Computed values

zinc-blende indium arsenide, substitutional Sb impurity at the In site, charge state +2 by HSE06 -> Sb-As bond length (4 nearest As atoms) 2.63 Å, Sb–As bond-stretching force constant (4 nearest As neighbours) 5.5 eV/Å²
cubic BAs in F-43m, Sb on B's site, neutral by r2SCAN (remark: rough, as its electronic state depends on the k-points) -> nearest-neighbor Sb–As distance 2.52 Å, interatomic distance r between Sb and its 2nd–4th closest As atoms 2.54 Å